| compound | system | theory | remark | highest harmonic wavenumber of the defect with the host atoms frozen [cm-1] | Bader partial charge on that nitrogen [e] |
|---|---|---|---|---|---|
| N on O's site in amorphous InGaZnO4 | charge -1, as a nitride ion, with N bonded to Ga at 1.92 Å, Zn at 1.97 Å, Ga at 2.03 Å, Zn at 2.05 Å | r2SCAN meta-GGA | a learned potential made the glass | 650 | -1.60 |